Simulation summary

free-standing HfO₂ slab (parent phase: polar orthorhombic Pca21, orientation: (001), cation layers: 6), polar c axis, 1 × 2 in-plane cell, 2 OH⁻/H⁺ pairs (OH⁻ added to the positive face, H⁺ to the negative face), Al_Hf and F_O co-doping at 1 and 1 per 52 Å² cell, dopants in the middle layers by PBEsol on r²SCAN+rVV10 geometries (remark: not checked against measurements; includes a rearrangement of a face) -> solution energy per Al, taking up corundum and HF and giving off monoclinic HfO₂ and H₂O -0.403 eV per Al